{"compound": "LaLuAl2O6", "space_group": "P4/mmm", "system": "at a pressure of 4.5 GPa", "method": "DFT (PBE)", "remark": "doubtful", "hole effective mass (harmonic mean over directions) [mₑ]": 0.892}
{"compound": "MgZn4S5", "space_group": "I-4m2", "method": "DFT (PBE)", "hole effective mass (harmonic mean over directions) [mₑ]": 0.445}
{"compound": "YGaN2", "space_group": "R-3m", "method": "DFT (PBEsol)", "hole effective mass (harmonic mean over directions) [mₑ]": 0.672}
{"compound": "Ge2SiN4", "space_group": "Cc", "system": "at a pressure of 8 GPa", "method": "DFT (PBEsol)", "remark": "doubtful", "hole effective mass (harmonic mean over directions) [mₑ]": 1.266}
{"compound": "La5YO9", "space_group": "R3", "system": "+2.4% biaxial strain parallel to (0001)", "method": "DFT (PBE)", "hole effective mass (harmonic mean over directions) [mₑ]": 2.101, "total energy per atom referenced to zero strain [meV/atom]": 11.97, "⟨σ∥⟩ (tension positive) [GPa]": 4.907}
{"compound": "MoSSe", "system": "isolated sheet", "method": "DFT (PBE)", "remark": "doubtful", "hole effective mass (harmonic mean over directions) [mₑ]": 4.667}
{"compound": "ScHO2", "space_group": "Cmc21", "system": "at 6 GPa", "method": "r2SCAN+D3(BJ)", "remark": "doubtful", "hole effective mass (harmonic mean over directions) [mₑ]": 1.023}
{"compound": "In2ClI", "space_group": "Amm2", "system": "+3.6% biaxial strain in (001), no Poisson relaxation", "method": "GLLB-SC", "hole effective mass (harmonic mean over directions) [mₑ]": 0.386}
{"compound": "WO3", "space_group": "P1", "method": "r2SCAN meta-GGA", "remark": "doubtful", "hole effective mass (harmonic mean over directions) [mₑ]": 2.648}
{"compound": "zincblende AlAs", "space_group": "F-43m", "method": "DFT (PBEsol)", "hole effective mass (harmonic mean over directions) [mₑ]": 0.232}
{"compound": "GaAlO3", "space_group": "R32", "method": "DFT (PBEsol)", "hole effective mass (harmonic mean over directions) [mₑ]": 1.510}
{"compound": "CdScInO4", "space_group": "R3m", "system": "+3% uniaxial deformation along [0001]", "method": "r2SCAN meta-GGA", "hole effective mass (harmonic mean over directions) [mₑ]": 2.202}